r2SCAN+rVV10 run on CuSb2F12 (space group P-1) finished: formation enthalpy = -2.36 eV per atom
r2SCAN meta-GGA run on Ti6Fe7Al16 (space group Fm-3m) finished: formation enthalpy = -0.33 eV per atom
r2SCAN meta-GGA run on CaYNi (space group Cmcm) finished: formation enthalpy = -0.22 eV per atom
r2SCAN meta-GGA run on Co4GaGe3 (space group R3) finished: formation enthalpy = -0.09 eV per atom